DFT results

We ran r²SCAN+SOC on a (100)-oriented GaNi2La2 surface in Cmmm (film thickness 9.8 Å) and found that its work function is 3.0 eV. When a (11-20)-oriented RhKF6 surface in R-3 (film thickness 3.7 Å) is calculated with HSE, the ionization energy is 9.3 eV. When MoZrN in P4/nmm is calculated with PET-OMAD-S (machine-learned potential), the bulk modulus is 246 GPa. We ran r²SCAN on a (010)-oriented Al5AuPtLa surface in Imm2 (film thickness 10.9 Å) and found that its work function is 4.1 eV. When a 2D sheet of Ga3In3STe5 is calculated with r²SCAN-L (remark: doubtful), the electron affinity is 3.9 eV. When tin replacing indium (site 1 of 5) in AlIn5As2Sb4 in Pm (substituted fraction x = 1/10) is calculated with r²SCAN, the lattice constant a is 7.803 Å, the lattice constant b is 4.513 Å, the lattice constant c is 11.00 Å, the mean distance from the doped site to its 4 nearest neighbours is 2.828 Å and the change in volume per atom is 1.287 %. We ran r²SCAN on Zn2Hg2CdSe5 in I-4m2 and found that its hole mass (harmonic mean over directions) is 0.129 m_e. When Ag substituting for Fe (next to 8 Fe) in Fe3Al in Fm-3m (1 in 24) is calculated with r²SCAN, the density of states within about 0.4 eV of the Fermi level is 0.762 states/eV per atom, the spin polarisation near the Fermi level is -55.08 % and the largest spin moment on one atom is 2.673 μB. When BaSr3Zn2 in P4mm is calculated with GGA-PBEsol, the bulk modulus is 19 GPa. When PtCs2SSe in Imm2 is calculated with SCAN, the formation energy is -1.1 eV/atom. We ran DFT-LDA on iridium replacing zirconium in AlB2-type zirconium boride (substituted fraction x = 1/8) and found that its density of states within about 0.4 eV of the Fermi level is 0.221 states/eV per atom. We ran HSE on Cd3MgAsSe2I in P1 and found that its mean distance from Mg to its 3 nearest neighbours is 2.574 Å. When a neutral missing magnesium atom (14-fold site) in Pd4Mg3Sb in R-3m (32-atom supercell) is calculated with r²SCAN, the mean outward shift of the defect site's first shell of neighbours is -0.014 Å and the largest shift of a host atom is 0.053 Å. We ran HSE on nitrogen replacing carbon in ZnMn2C in P6_3/mmc (12.5% N doping) and found that its net spin moment of the cell is 41.8 μB and its largest spin moment on one atom is 2.949 μB. We ran r²SCAN+D3(BJ) on a neutral S vacancy (site 6 of 10) in Hf2ZrNb2S10 in P3m1 (45-atom cell) and found that its density of states within about 0.4 eV of the Fermi level is 0.422 states/eV per atom. When indium replacing cadmium (site 4 of 4) in ZnCdO2 in Cm (substituted fraction x = 1/8) is calculated with r²SCAN, the substitution energy is -0.8 eV.